DFT results

Q: What does r²SCAN give for YBO$_3$ (yttrium borate) (P$\bar{1}$, #2) (T/K = 600)?
A: The κ$_L$ along a in a single 100 nm grain is 2.0 W/m·K, the lattice thermal conductivity κ$_L$ of an individual 100 nm crystallite along the b axis is 2.1 W/m·K and the intragrain lattice thermal conductivity along c for a grain size of 100 nm is 1.9 W/m·K.

Task: estimate the r2SCAN+rVV10 result for Sr$_5$SeS$_4$ (C2/m, #12) (T/K = 600).
Answer: κ$_L$ along a in a single 100 nm grain 2.5 W/m·K, lattice thermal conductivity κ$_L$ of an individual 100 nm crystallite along the b axis 2.9 W/m·K and intragrain lattice thermal conductivity along c for a grain size of 100 nm 2.5 W/m·K

Task: estimate the r2SCAN+U+rVV10 result for CoO$_2$ (cobalt dioxide) (C2/m, #12) (T/K = 600).
Answer: κ$_L$ along a in a single 100 nm grain 64 W/m·K, lattice thermal conductivity κ$_L$ of an individual 100 nm crystallite along the b axis 54 W/m·K and intragrain lattice thermal conductivity along c for a grain size of 100 nm 23 W/m·K

Q: What does r²SCAN give for SrMgGe (P4/nmm) (at 600 K)?
A: The κ$_L$ along a in a single 100 nm grain is 2.0 W/m·K, the lattice thermal conductivity κ$_L$ of an individual 100 nm crystallite along the b axis is 2.0 W/m·K and the intragrain lattice thermal conductivity along c for a grain size of 100 nm is 1.6 W/m·K.

Task: estimate the r²SCAN result for beta-erbium disilicate (T/K = 600).
Answer: κ$_L$ along a in a single 100 nm grain 4.0 W/m·K, lattice thermal conductivity κ$_L$ of an individual 100 nm crystallite along the b axis 2.2 W/m·K and intragrain lattice thermal conductivity along c for a grain size of 100 nm 2.9 W/m·K

Q: What does r2SCAN+rVV10 give for Ca$_2$PI (R$\bar{3}$m, #166) (T/K = 300)?
A: The κ$_L$ along a in a single 100 nm grain is 2.9 W/m·K, the lattice thermal conductivity κ$_L$ of an individual 100 nm crystallite along the b axis is 2.9 W/m·K and the intragrain lattice thermal conductivity along c for a grain size of 100 nm is 1.2 W/m·K.

Q: What does r²SCAN give for Mn$_7$Pd$_9$ (I4/mmm, #139) (T/K = 600) (remark: metallic, and in good metals electrons carry most of the heat; by PBEsol, their part is 56 W/(m K) at 300 K; the lattice part leaves out scattering by electrons, so may be too high)?
A: The κ$_L$ along a in a single 100 nm grain is 2.4 W/m·K, the lattice thermal conductivity κ$_L$ of an individual 100 nm crystallite along the b axis is 2.4 W/m·K and the intragrain lattice thermal conductivity along c for a grain size of 100 nm is 2.6 W/m·K.

Task: estimate the r²SCAN result for Yb(SeO3)Cl (Pnma) (at 300 K).
Answer: κ$_L$ along a in a single 100 nm grain 0.80 W/m·K, lattice thermal conductivity κ$_L$ of an individual 100 nm crystallite along the b axis 2.3 W/m·K and intragrain lattice thermal conductivity along c for a grain size of 100 nm 1.4 W/m·K